Q: What does DFT (PBEsol) give for NaMg2AlSeS3 [Cm, no. 8]?
A: The bulk modulus is 43 GPa.

Q: What does PBEsol+DMFT give for the (001) surface of Cu4MnSe4 [I-42m] (5.6 Å film)?
A: The largest lasting moment of a d shell in the paramagnet is 3.738 μB and the largest instantaneous moment of a d shell is 3.889 μB.